Compound, Symmetry, System, Functional, V/N [Å^3/atom]
TaMo2N3, "R32, #155", -, HSE, 10
Cs2KNa3H4F2, "C2, #5", -, r²SCAN, 20
MgScS2, "R-3m, #166", -, PET-OMAD-S (machine-learned potential), 17
WC-type RuB, -, (11-20)-plane biaxial strain: +3.6%, optB88-vdW, 11
ScCu2Au2Sn, "Imm2, #44", -, LDA, 16
Ni4Ag, "C2/m, #12", -, HSE, 13
HfZr3C2N2, "Cmmm, #65", -, PET-OMAD-S (machine-learned potential), 12
Ba2CaNbO6, "C2/m, #12", -3% axial strain in the [100] direction, GGA-PBEsol, 15